- BCaCu<sub>3</sub> (space group P4mm), keeping the CaPd<sub>3</sub>B lattice: PBEsol softest optical mode frequency at q = 0 (negative if unstable) 96.72 1/cm
- Ag<sub>2</sub>Cu<sub>3</sub>Ta (space group P4mm), at 8 GPa: r2SCAN lattice parameter a 2.770 Å, lattice parameter c 10.78 Å, D<sub>calc</sub> 11.79 g cm⁻³, average nearest-neighbor distance 2.577 Å, shortest Ag–X distance (X in the first shell) 2.650 Å, longest Ag–neighbour distance in the first coordination sphere 3.203 Å
- Ga<sub>2</sub>Sb (space group P6<sub>3</sub>/mmc), uniaxial [0001] strain of -1.2%: HSE06 calculated bandgap 0.0 eV
- ScGa2AlN4 (space group I-4): r2SCAN calculated direct gap E<sub>g</sub>,dir 3.620 eV
- GdOSi (space group C2/m), uniaxial [11-20] strain of +2%: PBEsol mean atomic volume 18 Å^3/atom
- CNNb<sub>2</sub>Ta<sub>2</sub> (space group P-3m1), keeping the Ta<sub>2</sub>Mo<sub>2</sub>CN lattice: LDA density of electronic states g(E) within roughly 0.2 eV on either side of the Fermi level 0.362 states/eV per atom
- Ba<sub>2</sub>Cl<sub>2</sub>MgSe<sub>2</sub> (space group I4/mmm), keeping the Ba<sub>2</sub>MgS<sub>2</sub>Cl<sub>2</sub> lattice: GW (G₀W₀@HSE06) calculated direct gap E<sub>g</sub>,dir 3.976 eV
- La<sub>2</sub>O<sub>6</sub>SnSr (space group R-3), uniaxial [11-20] strain of -3%: r²SCAN+SOC mean atomic volume 15 Å^3/atom
- Cl<sub>6</sub>Cs<sub>2</sub>LiRh (space group P-3m1): vdW-DF3-opt2 formation energy -1.7 eV atom⁻¹
- In<sub>2</sub>Sb<sub>2</sub>Yb (space group P-3m1), keeping the YbCd<sub>2</sub>Sb<sub>2</sub> lattice: PBEsol (remark: without LO-TO splitting) highest Γ-point phonon frequency 143 1/cm
- ordered GeS<sub>0.2</sub>Te<sub>0.8</sub> (space group R3m): PBEsol (remark: doubtful: it relaxed to a cell whose proportions differ from the given one's by over 8%) density of electronic states g(E) within roughly 0.2 eV on either side of the Fermi level 0.110 states/eV per atom
- Al<sub>5</sub>CuNi<sub>4</sub> (space group P4/mmm): HSE06 mean atomic volume 12 Å^3/atom
- BaMg2O3 (space group Immm): rigid-ion Morse (force field) mean atomic volume 13 Å^3/atom
- Al<sub>2</sub>PtRu<sub>2</sub>Ti (space group Cmmm): optPBE-vdW Voigt–Reuss–Hill shear modulus 103.8 GPa, Young's modulus (Voigt–Reuss–Hill average) 265.7 GPa, Poisson's ratio from the Hill-averaged bulk and shear moduli 0.280, polycrystalline longitudinal sound velocity 5.927 km s⁻¹, shear sound speed (polycrystalline) 3.278 km s⁻¹, Debye temperature derived from elastic moduli 448.0 K
- BN<sub>4</sub>PSi (space group R3), ε<sub>biax</sub> = +3% in the (10-10) plane: PBEsol mean atomic volume 12 Å^3/atom
- ordered GaTe<sub>0.25</sub>Se<sub>0.25</sub>S<sub>0.5</sub> (space group Cm), ε<sub>biax</sub> = +1% in the (100) plane: HSE06+D3(BJ) calculated direct gap E<sub>g</sub>,dir 1.462 eV, total energy per atom referenced to zero strain 1.798 meV/atom, average in-plane stress (tensile positive) 1.184 GPa
- AuNiPb<sub>2</sub> (space group P-3m1): r2SCAN density of electronic states g(E) within roughly 0.2 eV on either side of the Fermi level 0.556 states/eV per atom, average Fermi velocity 6.978 10⁵ m/s
- AsBrSr<sub>2</sub> (space group R-3m): WC formation energy -1.8 eV atom⁻¹
- OsOI2 (space group Immm): rVV10 density of electronic states g(E) within roughly 0.2 eV on either side of the Fermi level 0.389 states/eV per atom, average Fermi velocity 5.624 10⁵ m/s
- C<sub>4</sub>Cr<sub>2</sub>HfSi (space group P3m1): r²SCAN+rVV10 density of electronic states g(E) within roughly 0.2 eV on either side of the Fermi level 0.394 states/eV per atom
- ordered MgS<sub>0.25</sub>Se<sub>0.25</sub>Te<sub>0.5</sub> (space group R3m): PBEsol softest optical mode frequency at q = 0 (negative if unstable) 27.50 1/cm
- BaNi2Ga2 (space group I4/mmm): PBEsol density of electronic states g(E) within roughly 0.2 eV on either side of the Fermi level 0.659 states/eV per atom, unscreened plasma energy averaged over polarisation directions 5.141 eV, intraband plasma frequency ω<sub>p</sub> (E ∥ ab) 5.724 eV, intraband plasma energy for polarisation parallel to the c axis 3.709 eV, ρ<sub>0λ</sub> averaged over transport directions 10.22 10⁻¹⁶ Ω m², ρλ perpendicular to the c-axis 8.295 10⁻¹⁶ Ω m²
- Br<sub>2</sub>Cl<sub>2</sub>Cs<sub>2</sub>Zn (space group I4/mmm): WC Voigt–Reuss–Hill shear modulus 6.92 GPa, Young's modulus (Voigt–Reuss–Hill average) 18.25 GPa, c<sub>11</sub> 37.17 GPa, c<sub>12</sub> 11.72 GPa, c<sub>13</sub> 7.78 GPa
- CsCl-type BeTi: PBEsol incompressibility 131 GPa
- copper(II) selenide (space group Pmmn): r²SCAN+D3(BJ) calculated bandgap 0.0 eV
- KLaPo<sub>2</sub> (space group P6<sub>3</sub>/mmc): HSE06 formation energy -1.5 eV atom⁻¹
- Al<sub>3</sub>BN<sub>2</sub>Sb<sub>2</sub> (space group Cm): HSE06 mean atomic volume 16 Å^3/atom
- Fe<sub>2</sub>Ge<sub>2</sub>La (space group I4/mmm), uniaxial [100] strain of -0.8%: PBEsol density of electronic states g(E) within roughly 0.2 eV on either side of the Fermi level 0.855 states/eV per atom, total energy per atom referenced to zero strain 0.542 meV/atom, σ<sub>uniaxial</sub> (tensile > 0) -1.152 GPa
- BiLiRhY (space group F-43m): PET-MAD-S 1.6 (machine-learned potential) softest optical mode frequency at q = 0 (negative if unstable) 101.4 1/cm
- strontium phosphide (space group C2/m): PBEsol mean atomic volume 31 Å^3/atom
- KSe<sub>3</sub>Tl (space group Cmc2<sub>1</sub>): OFR2 m<sub>h</sub>* (harmonic average over directions) 0.768 m0
- Si<sub>11</sub>Sn<sub>3</sub> (space group R3m): PBEsol formation energy 0.1 eV atom⁻¹